Calculated properties

Calculations on caesium silver iron chloride (Cs<sub>2</sub>AgFeCl<sub>6</sub>) in #225 with r²SCAN+U+rVV10 yield an electrons per atom (filled shells, Cs 5p) of 6.0, a band centre from the valence band top (filled shells, Cs 5p) of -6.84 eV, an electrons per atom (filled shells, Ag 4d) of 9.8, a band centre from the valence band top (filled shells, Ag 4d) of -2.30 eV, an electrons per atom (filled shells, Fe 3d) of 5.8 and a band centre from the valence band top (filled shells, Fe 3d) of -6.54 eV.
Calculations on TaRh<sub>6</sub>Ga<sub>5</sub> in #65 with DFT-r2SCAN yield an electrons per atom (filled shells, Ta 5d) of 3.7, a band centre from the Fermi level (filled shells, Ta 5d) of -4.10 eV, an electrons per atom (filled shells, Rh 4d) of 8.4, a band centre from the Fermi level (filled shells, Rh 4d) of -3.28 eV, an electrons per atom (filled shells, Ga 4s) of 1.0 and a band centre from the Fermi level (filled shells, Ga 4s) of -8.17 eV.
With DFT-r2SCAN, we obtain for Ca<sub>3</sub>SeF<sub>3</sub> in #148 an electrons per atom (filled shells, Se 4p) of 5.4, a band centre from the valence band top (filled shells, Se 4p) of -3.66 eV, an electrons per atom (filled shells, F 2p) of 5.8 and a band centre from the valence band top (filled shells, F 2p) of -7.51 eV.
Calculations on Pd<sub>8</sub>SbSe<sub>2</sub> in #12 with DFT-r2SCAN yield an electrons per atom (filled shells, Pd 4d) of 9.3, a band centre from the Fermi level (filled shells, Pd 4d) of -2.82 eV, an electrons per atom (filled shells, Sb 5s) of 1.6, a band centre from the Fermi level (filled shells, Sb 5s) of -10.28 eV, an electrons per atom (filled shells, Sb 5p) of 3.0 and a band centre from the Fermi level (filled shells, Sb 5p) of -5.02 eV.
Calculations on Pr4Y11S22 in C2/m with DFT-r2SCAN yield an electrons per atom (filled shells, Pr 5d) of 1.8, an electrons per atom (filled shells, Y 4d) of 1.7, an electrons per atom (filled shells, S 3p) of 4.8 and a band centre from the Fermi level (filled shells, S 3p) of -3.89 eV.
Calculations on Mg<sub>2</sub>In<sub>2</sub>Ga<sub>15</sub> in #166 with DFT-r2SCAN yield an electrons per atom (filled shells, Ga 4p) of 2.0 and a band centre from the Fermi level (filled shells, Ga 4p) of -3.87 eV.
Calculations on Li<sub>4</sub>FeO<sub>4</sub> in #2 with r²SCAN+U yield an electrons per atom (filled shells, Fe 3d) of 5.7, a band centre from the valence band top (filled shells, Fe 3d) of -5.09 eV, an electrons per atom (filled shells, O 2p) of 5.2 and a band centre from the valence band top (filled shells, O 2p) of -2.44 eV.
Calculations on C12H12CoN10O2 in P21/c with r²SCAN+rVV10 yield an electrons per atom (filled shells, Co 3d) of 7.2, a band centre from the valence band top (filled shells, Co 3d) of -1.72 eV, an electrons per atom (filled shells, C 2p) of 2.5, a band centre from the valence band top (filled shells, C 2p) of -5.65 eV, an electrons per atom (filled shells, O 2p) of 5.1 and a band centre from the valence band top (filled shells, O 2p) of -5.17 eV.
Calculations on potassium lutetium double molybdate (KLuMo<sub>2</sub>O<sub>8</sub>) in #60 with DFT-r2SCAN yield an electrons per atom (filled shells, K 3p) of 6.0, a band centre from the valence band top (filled shells, K 3p) of -10.90 eV, an electrons per atom (filled shells, Lu 5d) of 1.1, a band centre from the valence band top (filled shells, Lu 5d) of -3.05 eV, an electrons per atom (filled shells, Lu 4f) of 14 and a band centre from the valence band top (filled shells, Lu 4f) of -1.70 eV.
With DFT-r2SCAN, we obtain for LaY2Cu3 in P4/mmm an electrons per atom (filled shells, La 5d) of 2.5, a band centre from the Fermi level (filled shells, La 5d) of -1.83 eV, an electrons per atom (filled shells, La 4f) of 0.2, a band centre from the Fermi level (filled shells, La 4f) of -1.40 eV, an electrons per atom (filled shells, Y 4d) of 2.2 and a band centre from the Fermi level (filled shells, Y 4d) of -1.99 eV.
Calculations on Rb<sub>3</sub>Np<sub>3</sub>SnS<sub>8</sub> in #166 with r²SCAN+rVV10 yield an electrons per atom (filled shells, Rb 4p) of 6.0, a band centre from the valence band top (filled shells, Rb 4p) of -11.54 eV, an electrons per atom (filled shells, Np 6d) of 2.0, an electrons per atom (filled shells, Np 5f) of 4.1, a band centre from the valence band top (filled shells, Np 5f) of -0.75 eV and an electrons per atom (filled shells, Sn 5s) of 1.5.
Calculations on Ru<sub>2</sub>PdAl<sub>3</sub> in #65 with DFT-r2SCAN yield an electrons per atom (filled shells, Ru 4d) of 7.7, a band centre from the Fermi level (filled shells, Ru 4d) of -2.22 eV, an electrons per atom (filled shells, Pd 4d) of 9.3, a band centre from the Fermi level (filled shells, Pd 4d) of -3.92 eV, an electrons per atom (filled shells, Al 3p) of 2.0 and a band centre from the Fermi level (filled shells, Al 3p) of -3.96 eV.
With DFT-r2SCAN, we obtain for Lu<sub>3</sub>TaO<sub>7</sub> in #63 an electrons per atom (filled shells, O 2p) of 4.9 and a band centre from the valence band top (filled shells, O 2p) of -2.43 eV.
Calculations on ZrNi<sub>4</sub>Ga<sub>2</sub>Al in #166 with DFT-r2SCAN yield an electrons per atom (filled shells, Ga 4p) of 2.6, a band centre from the Fermi level (filled shells, Ga 4p) of -3.76 eV, an electrons per atom (filled shells, Al 3p) of 2.3 and a band centre from the Fermi level (filled shells, Al 3p) of -4.83 eV.
Calculations on Sr<sub>2</sub>GdMoO<sub>6</sub> in #14 with r²SCAN+U yield an electrons per atom (filled shells, O 2p) of 5.0 and a band centre from the valence band top (filled shells, O 2p) of -3.35 eV.
With DFT-r2SCAN, we obtain for spinel mercury thiochromite an electrons per atom (filled shells, Hg 5d) of 9.9, a band centre from the valence band top (filled shells, Hg 5d) of -6.70 eV, an electrons per atom (filled shells, Cr 3d) of 4.7, a band centre from the valence band top (filled shells, Cr 3d) of -2.08 eV, an electrons per atom (filled shells, S 3p) of 4.8 and a band centre from the valence band top (filled shells, S 3p) of -2.89 eV.
Calculations on Ti2FeIr2CuAl2 in P-4m2 with DFT-r2SCAN yield an electrons per atom (filled shells, Ti 3d) of 2.9, a band centre from the Fermi level (filled shells, Ti 3d) of -2.62 eV, an electrons per atom (filled shells, Fe 3d) of 6.9, a band centre from the Fermi level (filled shells, Fe 3d) of -1.89 eV, an electrons per atom (filled shells, Ir 5d) of 8.1 and a band centre from the Fermi level (filled shells, Ir 5d) of -3.59 eV.
Calculations on C<sub>14</sub>H<sub>10</sub>N<sub>4</sub>O<sub>6</sub>Zn in #2 with r²SCAN+rVV10 yield an electrons per atom (filled shells, N 2p) of 3.5, a band centre from the valence band top (filled shells, N 2p) of -3.44 eV, an electrons per atom (filled shells, H 1s) of 0.6 and a band centre from the valence band top (filled shells, H 1s) of -6.19 eV.
Calculations on Y<sub>4</sub>Pt<sub>3</sub>Sn in #25 with DFT-r2SCAN yield an electrons per atom (filled shells, Y 4d) of 2.0, a band centre from the Fermi level (filled shells, Y 4d) of -2.48 eV, an electrons per atom (filled shells, Pt 5d) of 9.0, a band centre from the Fermi level (filled shells, Pt 5d) of -3.39 eV, an electrons per atom (filled shells, Sn 5s) of 1.3 and a band centre from the Fermi level (filled shells, Sn 5s) of -7.76 eV.
With DFT-r2SCAN, we obtain for CuZnSeS in #160 an electrons per atom (filled shells, Cu 3d) of 9.5, a band centre from the Fermi level (filled shells, Cu 3d) of -2.24 eV, an electrons per atom (filled shells, Zn 3d) of 10, a band centre from the Fermi level (filled shells, Zn 3d) of -6.49 eV, an electrons per atom (filled shells, Se 4p) of 5.1 and a band centre from the Fermi level (filled shells, Se 4p) of -2.52 eV.
With DFT-r2SCAN, we obtain for Zr4CuAl2 in I4mm an electrons per atom (filled shells, Zr 4d) of 3.2, a band centre from the Fermi level (filled shells, Zr 4d) of -1.72 eV, an electrons per atom (filled shells, Cu 3d) of 9.6, a band centre from the Fermi level (filled shells, Cu 3d) of -3.47 eV, an electrons per atom (filled shells, Al 3p) of 2.2 and a band centre from the Fermi level (filled shells, Al 3p) of -2.71 eV.
Calculations on Mg<sub>2</sub>PdCu in #123 with DFT-r2SCAN yield an electrons per atom (filled shells, Pd 4d) of 9.7, a band centre from the Fermi level (filled shells, Pd 4d) of -3.27 eV, an electrons per atom (filled shells, Cu 3d) of 9.9 and a band centre from the Fermi level (filled shells, Cu 3d) of -3.09 eV.
Calculations on K2Tl2IrO6 in C2/m with DFT-r2SCAN yield an electrons per atom (filled shells, Ir 5d) of 6.5, a band centre from the Fermi level (filled shells, Ir 5d) of -3.89 eV, an electrons per atom (filled shells, O 2p) of 4.9 and a band centre from the Fermi level (filled shells, O 2p) of -3.63 eV.
Calculations on C<sub>5</sub>H<sub>3</sub>ClN<sub>6</sub>Pd in #15 with r²SCAN+rVV10 yield an electrons per atom (filled shells, Pd 4d) of 8.7, a band centre from the valence band top (filled shells, Pd 4d) of -1.56 eV, an electrons per atom (filled shells, C 2p) of 2.5, a band centre from the valence band top (filled shells, C 2p) of -5.30 eV, an electrons per atom (filled shells, N 2p) of 3.3 and a band centre from the valence band top (filled shells, N 2p) of -4.44 eV.